Calculated properties

HSE06 run on LiNiMnO4 (space group Imma, no. 74) finished: computed VBM–CBM gap = 2.01 eV
HSE06 run on Cu2Mn3Ti(PO4)6 (space group P1) finished: computed VBM–CBM gap = 2.10 eV